Compound  Space group  System  Theory  Surface formation energy [J m⁻²]
MgZn₃O₄ (010)  #8  6.5 Å film  MACE-MPA-0+D3(BJ) (machine-learned potential)  1.3